Simulation summary

Within DFT (PBEsol), the (010) facet of orthorhombic NiMo2W3 (Amm2, orthorhombic) (8.1 Å film) is found to have a surface energy of 3.41 J/m². Within r2SCAN+rVV10, the (100) facet of orthorhombic Al5NiPtBa (Imm2, orthorhombic) (10.3 Å film) (remark: doubtful: it includes the strain energy of another functional's geometry) is found to have a surface energy of 1.48 J/m². The (110) facet of cubic ZnCu2Zr (Fm-3m, cubic) (4.3 Å film) was studied in MS1 (remark: doubtful: it includes the strain energy of another functional's geometry), where its surface energy equals 1.63 J/m². Within r2SCAN+D3(BJ)+SOC, the (100) facet of monoclinic SrBa3 (C2/m, monoclinic) (9.2 Å film) (remark: doubtful: it includes the strain energy of another functional's geometry) is found to have a surface energy of 0.36 J/m².